With hybrid DFT (HSE06), we obtain for B2Ta3 (space group P4/mbm) a density of electronic states g(E) within roughly 0.4 eV on either side of the Fermi level of 0.224 states/eV per atom. Calculations on a neutral As-on-Ga antisite in In5Ga3As8 (space group P3m1) (32-atom cell, from the pure elements) with DFT (r2SCAN) yield a formation energy of 1.93 eV. Calculations on a cadmium dopant on an indium site in BaInMgPt2 (space group I-4m2) (site fraction 1/5) with DFT (r2SCAN) yield a lattice constant a of 4.420 Å, a cell parameter along the c axis of 11.98 Å, a mean dopant-site bond length (CN = 4) of 2.802 Å and a relative change in mean atomic volume of -0.128 %. With PET-OMat-S (machine-learned potential), we obtain for a neutral vacancy on the titanium sublattice in Al2IrRu3Ti2 (space group P4/mmm) (32-atom supercell, elemental reference states) a formation energy of 4.67 eV.